Simulation summary

r2SCAN+rVV10 run on FeF3(01-12) at its fivefold site, top Fe atom (originally bonded to 5 F) carrying 2 hfac (the surface has 2 F fewer), 1.33 nm² supercell (remark: a state may be metastable; crowded by its periodic images) finished: Bader atomic charge of Fe = 2.05 e, total Bader charge of the ligands = -1.13 e, outward movement of the Fe atom = 1.22 Å, bond length from the Fe atom to its nearest bonded surface atom = 1.91 Å, number of unbroken bonds between the Fe atom and the surface = 4
r2SCAN+rVV10 run on ZnTe (F-43m), interstitial Fe finished: net atomic charge of Fe from Bader analysis, defect charge state +2 = 0.82 e, net atomic charge of Fe from Bader analysis, defect charge state +1 = 0.56 e